Mg<sub>3</sub>ZnO<sub>4</sub> (space group Pmmm, #47), +2.4% biaxial strain in the (001) plane by vdW-DF2 => energy relative to the unstrained cell 11.25 meV/atom, mean in-plane stress, positive in tension 7.295 GPa
Ta<sub>2</sub>ZnC (space group R-3m, #166) by PET-MAD-S 1.6 (machine-learned potential) => shear modulus (Hill average) 89.58 GPa, Young's modulus (Hill average) 228.8 GPa, elastic constant C11 333.8 GPa, elastic constant C12 103.8 GPa, elastic constant C13 111.5 GPa, elastic constant C33 235.7 GPa
Ca4Mn4Sn3Ge (space group I4mm) by DFT-r2SCAN (remark: not the ground state; doubtful) => shear modulus (Hill average) 30.46 GPa, Young's modulus (Hill average) 75.70 GPa, elastic constant C11 88.69 GPa, elastic constant C12 19.62 GPa, elastic constant C13 36.26 GPa, elastic constant C33 80.23 GPa
ScSbMn2O6 (space group R3) by PBEsol+DMFT (remark: not the ground state) => largest lasting moment of a d shell in the paramagnet 4.851 μB, largest instantaneous moment of a d shell 4.866 μB
Ta2Co3Ni (space group R-3m) by DFT-PBEsol => bulk modulus 270 GPa
TiFeNiSi<sub>2</sub> (space group I-4m2, #119) by DFT-HSE06 => lowest optical phonon at the zone centre (negative if imaginary) 160.4 cm⁻¹
GaAl2P2Sb (space group I-4m2), -3.6% uniaxial strain along [001], other dimensions held by DD-RSH-CAM => calculated smallest direct gap 1.627 eV
ScBi<sub>3</sub>Se<sub>4</sub>Cl<sub>4</sub> (space group Cm, #8) by r²SCAN+D3(BJ)-ATM => energy of formation -1.14 eV/atom
HfZr<sub>2</sub>S<sub>3</sub>Se<sub>3</sub> (space group P3m1, #156) by rVV10 => hole mass (harmonic mean over directions) 0.357 m_e, shear modulus (Hill average) 23.48 GPa, Young's modulus (Hill average) 58.26 GPa, elastic constant C11 120.4 GPa, elastic constant C12 26.37 GPa
MgCd<sub>2</sub>S<sub>3</sub> (space group P-3m1, #164), +3% biaxial strain in the (0001) plane by DFT-r2SCAN => strain normal to the (0001) plane -2.235 %
ScAuAg (space group I4mm) by HSE12s => lowest optical phonon at the zone centre (negative if imaginary) 110.2 cm⁻¹
TaTiMo10 (space group C2/m) by DFT-r2SCAN => mean distance from Ti to its 8 nearest neighbours 2.744 Å, mean distance from Ta to its 8 nearest neighbours 2.753 Å